Simulation summary

When pyrite-type magnesium ditelluride (Pa3̄) (temperature: 600, bands: hse06, doping: 21) is calculated with Boltzmann transport with scattering in proportion to the density of states (r²SCAN's bands fitted to HSE06's, with spin-orbit coupling), the thermopower at 600 K for electron doping of 10²¹ cm⁻³ in the DOS scattering model is -18 μV/K and the Seebeck coefficient α with DOS-proportional scattering at a p-type doping level of 10²¹ cm⁻³ and 600 K is 66 μV/K.
We ran Boltzmann transport with scattering in proportion to the density of states (r²SCAN's bands fitted to HSE06's, with spin-orbit coupling) on monoclinic As₄S₄ (tetraarsenic tetrasulfide) (C2/c) (temperature: 600, bands: hse06, doping: 21) and found that its thermopower at 600 K for electron doping of 10²¹ cm⁻³ in the DOS scattering model is -124 μV/K and its Seebeck coefficient α with DOS-proportional scattering at a p-type doping level of 10²¹ cm⁻³ and 600 K is 54 μV/K.
When orthorhombic PdO₂ (palladium dioxide) (Pnnm) (temperature: 600, bands: hse06, doping: 21) is calculated with Boltzmann transport with scattering in proportion to the density of states (r²SCAN's bands fitted to HSE06's, with spin-orbit coupling), the thermopower at 600 K for electron doping of 10²¹ cm⁻³ in the DOS scattering model is -126 μV/K and the Seebeck coefficient α with DOS-proportional scattering at a p-type doping level of 10²¹ cm⁻³ and 600 K is 90 μV/K.
We ran Boltzmann transport with scattering in proportion to the density of states (r²SCAN's bands fitted to HSE06's, with spin-orbit coupling) on MgO2 (Pa-3) (temperature: 600, bands: hse06, doping: 21) and found that its thermopower at 600 K for electron doping of 10²¹ cm⁻³ in the DOS scattering model is -280 μV/K and its Seebeck coefficient α with DOS-proportional scattering at a p-type doping level of 10²¹ cm⁻³ and 600 K is 213 μV/K.